We ran HSE06 on RbBeBr2Cl [Cmc21] (remark: doubtful: it includes the strain energy of another functional's geometry) and found that its mixing enthalpy with respect to Cmc21 RbBeCl3 and Cmc21 RbBeBr3 is -2.647 meV atom⁻¹. When tetragonal Nb3Ru4Ir [#139] is calculated with PBEsol, the density of states within about 0.2 eV of the Fermi energy is 1.085 states/eV per atom, the Voigt–Reuss–Hill shear modulus is 101.5 GPa, the Young's modulus (Voigt–Reuss–Hill average) is 269.9 GPa, the elastic stiffness c11 is 352.2 GPa, the elastic stiffness c12 is 221.4 GPa and the elastic stiffness c13 is 219.4 GPa.